Simulation summary

r²SCAN+rVV10 gives RhHgF6 in R-3 a magnetic moment per atom of 0.1 μB per atom. HSE06 hybrid DFT predicts that Ga5NPAs3 in P1 (Cm ordering, 42% unlike pairs) has a volume of 20 Å³ per atom.